DFT results

amorphous HfO2 with 6.7 OH per nm², reaction [C4H9S]* + Y(MeCp)3 → MeCp* + [C4H9S]Y(MeCp)2 (Y(MeCp)3 = tris(methylcyclopentadienyl)yttrium) at a full inhibitor layer of butanethiol (bound by BuSH + OH* → C4H9S* + H2O; 3.3 per nm²), 1.19 nm² cell, gas at 10 Pa | transition-state theory on r2SCAN+rVV10 (remark: not checked against measurements; from a constrained structure, not a true saddle; in the adsorbed product the ligand only bridges to the surface; one patch of a glass that a learned potential made; with estimated vibrations) | log10 of the reverse rate constant in s⁻¹ at 250 °C 5.7